First-principles data

compound, symmetry, system, method, surface energy [J/m2]
Rb₂Tl₄O₇(0001) surface, No. 162, -, r2SCAN+rVV10, 0.78
Mg2HgZn2Se5, C2, (221) surface, r2SCAN, 0.42